DFT results

According to AM05, Ba2SO (P-4m2, No. 115) has a volume of 32.9 Å³ per atom. According to MACE-MPA-0 (machine-learned potential), the (0 1 0) face of Cr-Pt-Ni compound CrPtNi3 (C2/m, No. 12) (3.6 Å film) has a surface energy of 2.16 J/m². According to r²SCAN+SOC, the (110) surface of Nb8W (I4/mmm) (13.8 Å film) has a work function of 4.57 eV. According to PET-OMat-S (machine-learned potential), a neutral Cr vacancy (site 2 of 2) in Ba3Cr2S6 (R-3c) (44-atom cell, from the pure elements) (remark: not the ground state) has a defect formation energy of 3.49 eV. At the SG4 level, a (001) film of LaIr4Ge6 (about 9 Å thick (on the ordered crystal's own axes), with Si for the outermost Ge) shows a work function of 4.83 eV. At the HISS level, the (0 0 1) face of yttrium zirconium nitride YZr4N4 (I4/m, No. 87) (6.8 Å film) shows a density of states within about 0.2 eV of the Fermi level of 0.237 states/eV per atom. According to OFR2, a neutral Au-site vacancy in Au-Sn compound Au2Sn3 (P63/mmc, No. 194) (40-atom cell, Sn-rich) (remark: doubtful: it includes the strain energy of another functional's geometry) has a defect formation energy of 0.55 eV. According to rVV10, a W-for-Pt substitution in platinum telluride PtTe (R-3m, No. 166) (1 in 14) has a density of states within about 0.4 eV of the Fermi level of 0.507 states/eV per atom. At the DFT-PBEsol level, the (1 0 0) face of thulium palladium silicide TmPd2Si2 (I4/mmm, No. 139) (6.1 Å film) shows a mean distance to the nearest neighbour of 2.512 Å, a distance between the film's outermost nuclei of 4.308 Å and a shortest distance between two atoms of 2.339 Å. According to DFT-HSE06, SrVCoP2 (I-4m2) has a net moment of 0.54 μB per atom. According to rev-vdW-DF2, a neutral C vacancy in Zr3C2 (R-3m) (35-atom cell, C-rich) (remark: doubtful: it includes the strain energy of another functional's geometry) has a defect formation energy of 2.63 eV. According to DFT-PBEsol, B substituting for C (site 2 of 8) in MoSi7C8 (P3m1) (4.17% B) has a density of states within about 0.4 eV of the Fermi level of 0.167 states/eV per atom.